A vacancy of Hf in monoclinic HfO2 (space group P21/c) (net spin 0 μB at charge -2 and 1 μB at charge -3, in a metastable form at charge -3) was studied in DD-r²SCAN (remark: one charge is never the lowest (negative U); a lower electronic state was found; the carrier changes its orbital on the way; one vibration describes it poorly; the host also self-traps holes; such barriers missed their lab check, and real ones can be far lower), where its classical thermal barrier for hole capture from the 1D configuration-coordinate model, starting charge state -3 equals 0.28 eV and its E_b (Marcus), hole capture, q = -3 equals 0.10 eV.